{"formula": "rutile TaO2", "xc": "r2SCAN meta-GGA", "ρ_calc [g/cm^3]": 10.06, "formation energy with respect to competing phases [meV/atom]": 83, "E_coh [eV per atom]": 7.32, "density of states at the Fermi energy [per eV per atom]": 0.38, "observed": "density = 10 g/cm³ (tetragonal, 298 K)"}